* ZrSiO4 in I41/amd, (N_O + P_Si) complex, charge +1, spin 1/2, about Cs symmetry, nucleus: Zr with 7 O at 2.09 to 2.30 Å and 1 N at 2.26 Å, 2.26 Å from the atom with the most spin: HSE06 hybrid DFT (remark: the isotropic part is numerically unsure by about 3 MHz; the isotropic part lacks core polarization) smallest-magnitude principal value of the ⁹¹Zr hyperfine tensor 10.6 MHz, ⁹¹Zr principal hyperfine coupling constant of intermediate magnitude 11.5 MHz, zirconium-91 principal hyperfine coupling (largest in magnitude) 13.9 MHz
* monoclinic ZrO2 in P21/c, Al on Zr's site next to Ta on Zr's site, charge -1, spin 1/2, about C1 symmetry, nucleus: Zr with 7 O at 2.04 to 2.28 Å, 3.4 Å from the atom with the most spin: HSE06 hybrid DFT (remark: hardly checked against measurements for such a metal; the isotropic part is numerically unsure by about 3 MHz; the isotropic part lacks core polarization) smallest-magnitude principal value of the ⁹¹Zr hyperfine tensor -12.5 MHz, ⁹¹Zr principal hyperfine coupling constant of intermediate magnitude -13.9 MHz, zirconium-91 principal hyperfine coupling (largest in magnitude) -14.8 MHz